Simulation summary

Within HSE06, Pd_Al in AlN (spin magnetic moments of 2 and 3 μB in charge states +1 and 0, respectively) (remark: such values missed their lab check) is found to have an emission width at 0 K (electron capture at charge +1) of 0.48 eV.
A vanadium-for-B substitution in c-BN (spin magnetic moments of 0 and 1 μB in charge states +2 and +1, respectively) was studied in HISS (remark: such values missed their lab check), where its emission width at 0 K (electron capture at charge +2) equals 0.66 eV.
Within HISS, Ge_Si-Mg_Si in 4H-SiC (Si_h–Si_k site pair, M(q = -1) = 1 μ_B, M(q = -2) = 0 μ_B) (remark: the pair isn't bound at some charges; such values missed their lab check) is found to have an emission width at 0 K (electron capture at charge -1) of 0.45 eV and an emission width at 0 K (hole capture at charge -2) of 0.40 eV.
Ir_Ga in GaP (spin magnetic moments of 0 and 1 μB in charge states +2 and +1, respectively) was studied in HISS (remark: such values missed their lab check), where its emission width at 0 K (electron capture at charge +2) equals 0.17 eV.
Within DD-r²SCAN, Si_Hf-W_Hf in monoclinic HfO2 (space group No. 14) (μ_tot(q = +1) = 1 μB, μ_tot(q = 0) = 2 μB, q = +1 in a metastable atomic configuration) (remark: such values missed their lab check) is found to have an emission width at 0 K (electron capture at charge +1) of 0.55 eV.
Within HISS, F_O in wurtzite BeO (spin magnetic moments of 0 and 1 μB in charge states -1 and -2, respectively) (remark: one charge is never the lowest (negative U); such values missed their lab check) is found to have an emission width at 0 K (hole capture at charge -2) of 0.88 eV.
Within HISS, N on O's site next to a vacancy of O in α-Al2O3 (space group R-3c) (net spin 0 μB at charge +1 and 1 μB at charge 0) (remark: such values missed their lab check) is found to have an emission width at 0 K (electron capture at charge +1) of 0.76 eV and an emission width at 0 K (hole capture at charge 0) of 0.77 eV.
Within r2SCAN, Sb on Si's site next to interstitial Si in diamond cubic Si (space group Fd-3m) (net spin 1 μB at charge +2 and 0 μB at charge +1) (remark: it has rearranged away from the named sites; the pair isn't bound at some charges; such values missed their lab check) is found to have an emission width at 0 K (electron capture at charge +2) of 0.11 eV.
Within DD-r²SCAN, Ir_Ti in rutile TiO2 (space group No. 136) (spin magnetic moments of 1 and 0 μB in charge states 0 and -1, respectively) (remark: depends on the cell's size; the host also self-traps holes; such values missed their lab check) is found to have an emission width at 0 K (hole capture at charge -1) of 0.46 eV.
Interstitial N in bixbyite In2O3 (space group Ia-3) (net spin 1 μB at charge +4 and 0 μB at charge +3, in a metastable form at charge +3) was studied in DD-r²SCAN (remark: the same atoms are lower as another defect; such values missed their lab check), where its emission width at 0 K (electron capture at charge +4) equals 0.58 eV.
F_O-V_O in alpha-quartz SiO2 (μ_tot(q = +2) = 1 μB, μ_tot(q = +1) = 0 μB, q = +1 in a metastable atomic configuration) was studied in r2SCAN (remark: one charge is never the lowest (negative U); the pair isn't bound at some charges; such values missed their lab check), where its emission width at 0 K (electron capture at charge +2) equals 0.67 eV.
Within HISS, vanadium (V, which isn't a vacancy) on Y's site in cubic Y2O3 (space group Ia-3) (on the Y site with 6 O neighbours at a mean 2.28 Å, net spin 1 μB at charge +3 and 0 μB at charge +2) (remark: such values missed their lab check) is found to have an emission width at 0 K (electron capture at charge +3) of 0.56 eV.